Simulation summary

Task: estimate the HSE06 ΔSCF result for an O atom (bonded to 1 H at 0.98 Å, 1 Zn at 1.99 Å and 1 In at 2.15 Å; bonded to the added H; 1.5 Å into the amorphous In3GaZn2O8 from the interface) at an O vacancy with added 2 H (charge +4; 2.0 Å into the amorphous In3GaZn2O8 from the interface) in a stack of amorphous In₃GaZn₂O₈ capped with amorphous Al₂O₃ (remark: atoms' shifts narrowly missed their lab check; one small model of the interface; includes a wider rearrangement of the stack; the passivant doesn't stay bonded at the defect).
Answer: core-level O 1s binding-energy shift (relative to the mean line inside the amorphous In3GaZn2O8 without the defect) 2.20 eV